single NH$_{3}$ molecule on suspended single-layer h-BN containing a one-ring, six-atom vacancy with 6 singly H-terminated edge atoms, at the transition state for passing through
functional: r2SCAN+rVV10
remark: the gas bonds to the opening on its way, and may stay there; the molecule can also react with the sheet
minimum H(molecule)–B(membrane) separation: 2.28 Å
longest N-H bond length in the molecule: 1.015 Å
pore expansion ⟨Δr$_{∥}$⟩ (mean in-plane displacement of the nearest atoms, positive away from the guest): 0.17 Å
maximal single-atom displacement in the host sheet: 1.57 Å
deformation energy E$_{def}$ of the sheet: 0.88 eV
net magnetic moment: 0.00 μ_B